We ran HSE06 on a missing nitrogen atom near the interface of Al$_{0.5}$Ga$_{0.5}$N coherently grown on GaN(0001) (6.1 Å inside Al$_{0.5}$Ga$_{0.5}$N, measured from interface 1 with the Ga-polar (0001) face of GaN, bonded to 2 Al and 2 Ga) (remark: one site in one model; one charge is only metastable; this method missed its lab check) and found that its ε(0/-1) − E$_{VBM}$, Al$_{0.5}$Ga$_{0.5}$N is 3.79 eV and its (0/-1) charge transition level below the CBM of Al$_{0.5}$Ga$_{0.5}$N is 0.35 eV.